DFT results

At the DFT (r2SCAN) level, Ta3NbV2N3 (No. 1) shows a mean distance from V to its 3 nearest neighbours of 2.073 Å.

At the DFT (r2SCAN) level, TaVN (No. 8) shows a mean distance from V to its 3 nearest neighbours of 2.050 Å.